1. Ir<sub>2</sub>PbGe (Pmc2<sub>1</sub>, no. 26): SCAN (remark: doubtful: it includes the strain energy of another functional's geometry) mixing enthalpy with respect to Pnma IrGe and Pnma IrPb 156.7 meV per atom
2. Ir4PbGe3 (Pm): r2SCAN-L (remark: doubtful: it includes the strain energy of another functional's geometry) mixing enthalpy with respect to Pnma IrGe and Pnma IrPb 50.45 meV per atom